{"formula": "rhombohedral ordered Zn0.5Cd0.5Ga0.5Al1.5O4", "sg": "R3m", "case": "V_Al^0, 28-atom cell, μi = μi(pure element)", "xc": "r2SCAN+rVV10", "remark": "doubtful: it includes the strain energy of another functional's geometry", "defect formation energy [eV]": 12.23}
{"formula": "orthorhombic HfSn3O8", "sg": "Pmmm", "case": "V_O^0 (site 2 of 4), 24-atom cell, μi = μi(pure element)", "xc": "DFT-PBE", "remark": "doubtful: it includes the strain energy of another functional's geometry", "defect formation energy [eV]": 3.64}